Simulation summary

When a P-on-C substitution (P_C) in LiC in Immm (site fraction 1/16) is calculated with DFT-PBE, the net spin magnetization integrated over the cell is 0.987 μ_B and the largest single-site spin moment (m_max) is 0.117 μ_B. When a neutral Mo monovacancy (V_Mo) (site 2 of 3) in Mo3WS6Se2 in P3m1 (36-atom simulation cell) is calculated with DFT (LDA), the net spin magnetization integrated over the cell is 0.002 μ_B and the largest single-site spin moment (m_max) is 0.001 μ_B. When a neutral As monovacancy (V_As) (site 2 of 2) in Hg3Cu6As4S12 in R3 (25-atom simulation cell) is calculated with PBEsol+D3(BJ) (remark: doubtful), the net spin magnetization integrated over the cell is 0.031 μ_B and the largest single-site spin moment (m_max) is 0.003 μ_B. We ran mBJ on a neutral Si monovacancy (V_Si) in willemite-II trisilicon tetranitride (28-atom simulation cell) and found that its net spin magnetization integrated over the cell is 4 μ_B and its largest single-site spin moment (m_max) is 0.557 μ_B. We ran DFT-PBE on a Ga-on-Si substitution (Ga_Si) in Ge3Si3N8 in P-6 (site fraction 1/6) (remark: doubtful) and found that its net spin magnetization integrated over the cell is 0.137 μ_B and its largest single-site spin moment (m_max) is 0.055 μ_B. We ran hybrid DFT (HSE06) on a Hg-on-Ga substitution (Hg_Ga) (site 2 of 8) in Ga4Se3S in P3m1 (Hg doping level: 12.5%) (remark: doubtful) and found that its net spin magnetization integrated over the cell is 0.200 μ_B and its largest single-site spin moment (m_max) is 0.063 μ_B. When N substituting for S in rock-salt BaS in Fm-3m (12.5% N) is calculated with DFT-PBE, the net spin magnetization integrated over the cell is 1 μ_B. When a Sb-on-Ni substitution (Sb_Ni) in nickel(II) chromite in I41/amd (site fraction 1/4) is calculated with hybrid DFT (HSE06), the net spin magnetization integrated over the cell is 19 μ_B and the largest single-site spin moment (m_max) is 2.922 μ_B. When a neutral Al monovacancy (V_Al) in AlGa2N3 in I-4m2 (30-atom simulation cell) is calculated with DFT-PBE, the net spin magnetization integrated over the cell is 3 μ_B and the largest single-site spin moment (m_max) is 0.222 μ_B. When an Al-on-Sn substitution (Al_Sn) (site 2 of 2) in Sn2PbC3 in P3m1 (site fraction 1/8) is calculated with DFT (r2SCAN) (remark: doubtful), the net spin magnetization integrated over the cell is 0.222 μ_B and the largest single-site spin moment (m_max) is 0.020 μ_B. We ran PBE+D3(BJ) on a Hg-on-Ga substitution (Hg_Ga) (site 2 of 4) in Ga4TeSe3 in P3m1 (site fraction 1/16) (remark: doubtful: the moment doesn't fit the electron count, so bands are partly filled on this k-mesh) and found that its net spin magnetization integrated over the cell is 0.551 μ_B and its largest single-site spin moment (m_max) is 0.081 μ_B. When neutral antisite W on the Te sublattice (W_Te) (site 1 of 4) in MoW3Se4Te4 in P3m1 (36-atom simulation cell) is calculated with DFT-PBE (remark: doubtful), the net spin magnetization integrated over the cell is 0.225 μ_B and the largest single-site spin moment (m_max) is 0.105 μ_B. When a Ga-on-Zn substitution (Ga_Zn) (site 2 of 2) in Zn2Mg2S3Se in Cm (with 12.5% gallium and +1.6% equibiaxial strain parallel to (10-10) in the ordered crystal's frame) is calculated with hybrid DFT (HSE06) (remark: doubtful), the net spin magnetization integrated over the cell is 0.495 μ_B and the largest single-site spin moment (m_max) is 0.165 μ_B. When an In-on-Ni substitution (In_Ni) in ZrNiF6 in Fm-3m (site fraction 1/4) is calculated with PW91, the net spin magnetization integrated over the cell is 5.061 μ_B and the largest single-site spin moment (m_max) is 1.535 μ_B. When a Sn-on-Sb substitution (Sn_Sb) in Ga4P2AsSb in R3m (site fraction 1/4) is calculated with DFT (LDA) (remark: doubtful), the net spin magnetization integrated over the cell is 0.002 μ_B and the largest single-site spin moment (m_max) is 0.000 μ_B. We ran DFT-PBE on a neutral Zn vacancy in ZnO in F-43m (32-atom cell) (remark: doubtful: the moment doesn't fit the electron count, so bands are partly filled on this k-mesh) and found that its net spin magnetization integrated over the cell is 1.52 μ_B and its largest single-site spin moment (m_max) is 0.217 μ_B.